(dimethylamino)trimethylsilane adsorbed on NH2-functionalized α-cristobalite SiO2(101) (4.9 groups nm⁻²) (lateral cell area 1.63 nm², under 10 Pa of gas) was studied in transition-state theory on ωB97M-V//r²SCAN+rVV10 (remark: not checked against measurements; the slab has a lower form; the surface is metastable, as it has a lower form), where its log10 θ_eq of the intact molecule at 250 °C, neglecting reactions equals -7.3.